DFT results

At the r2SCAN+rVV10 level, an M-phase (P21/c) ZrO2 (-101) film with 8 layers of metal ions and vacuum on both sides (under -1.5% biaxial strain, clean surfaces) (remark: not checked against measurements) shows an effective CN in cation plane 1, numbered from the surface inward and averaged over both faces of 5.2, an effective CN in cation plane 2, numbered from the surface inward and averaged over both faces of 6.8, an effective CN in cation plane 3, numbered from the surface inward and averaged over both faces of 6.7 and an effective CN in cation plane 4, numbered from the surface inward and averaged over both faces of 6.8.
At the r2SCAN+rVV10 level, an unsupported 8-cation-layer (011) slab cleaved from ferroelectric o-HfO2 (Pca21) (polar axis ∥ c, double-sided H2O adsorption at 5 per 37 Å² per face) (remark: not checked against measurements) shows an effective CN in cation plane 1, counted from the surface toward which the polarization points of 6.6, an effective CN in cation plane 2, counted from the surface toward which the polarization points of 6.9, an effective CN in cation plane 3, counted from the surface toward which the polarization points of 6.6, an effective CN in cation plane 4, counted from the surface toward which the polarization points of 6.5, an effective CN in cation plane 5, counted from the surface toward which the polarization points of 6.5 and an effective CN in cation plane 6, counted from the surface toward which the polarization points of 6.6.